the dissociative (e,2e) ionization of gas-phase Sc(SH) to SH⁺ and neutral Sc was studied in B2GP-PLYP-D3(BJ)//ωB97X-D3(BJ) (remark: not checked against measurements; a ground state's spin is unsure), where its thermodynamic energy threshold E_thr at 0 K equals 13.45 eV.
Within B2GP-PLYP-D3(BJ)//ωB97X-D3(BJ), the gas-phase dissociative electron attachment e⁻ + InMe2(NH2) → InMe2⁻ + NH2 (remark: not checked against measurements) is found to have a thermodynamic energy threshold E_thr at 0 K of 2.01 eV.